DFT results

Task: estimate the HISS result for an N dangling bond (backed by three Ga) near the interface of Al2O3 on GaN(0001) (1.1 Å into the GaN from interface 2, the N face, (000-1), of GaN against Al2O3, total charge 0, reaction: N• + H2 → N-H + H) (remark: one path at one site in one model; the start was held apart, and is no minimum; the released atom ends up bonded, not free; a doubtful saddle; no saddle lies above both ends; not checked against measurements).
Answer: E_a,fwd 0.00 eV

Task: estimate the PBEsol ΔSCF on r²SCAN+rVV10 geometries result for a Si atom (in C2H6FSi; bonded to F and 2 C, and to Ru of the surface) of reacted SiMe3F (split into C2H6FSi (on Ru) and CH3 (on Ru)) on bare RuAl(110) (coverage 1.00 per nm²) (remark: not checked against measurements; other products may be lower).
Answer: core-level Si 2p3/2 binding-energy shift (relative to Si bonded to F and 3 C in gaseous SiMe3F, after adding the adsorbate-free surface's work function) -1.92 eV

Task: estimate the ωB97X-D3(BJ) result for the silyl-transfer reaction TiBr4 + SiH4 → Ti(SiH3)Br3 + HBr in the gas phase.
Answer: newly formed Ti–Si bond distance in product 1 2.50 Å, Mayer's bond order for the new titanium-silicon bond in the first-listed product 0.96, Hirshfeld charge of Ti in the first product 0.27 e, H-Br bond length in the second product (bond formed by the reaction) 1.42 Å and BO_Mayer(H–Br) of the new bond in product 2 0.99

Task: estimate the HISS result for Au on Si's site next to In on Si's site in diamond cubic Si (space group Fd-3m) (net spin 1 μB at charge -1 and 0 μB at charge -2).
Answer: total mass-weighted distortion ΔQ (-1/-2) 2.41 amu^½ Å and largest shift in atomic position between the relaxed -1 and -2 charge states 0.12 Å